Computed values

The Al_{Sn} defect in diamond cubic Sn (6.25% Al substitution) was studied in r2SCAN, where its unit-cell parameter a equals 6.514 angstrom, its mean distance between the dopant and its 4 nearest neighbours equals 2.696 angstrom and its relative change in volume per atom equals -2.388 %. Hf3Ti2S4Se6 in Cm was studied in PET-OMAD-S (machine-learned potential) (remark: doubtful: it includes the strain energy of another functional's geometry), where its formation enthalpy equals -1.34 eV atom⁻¹.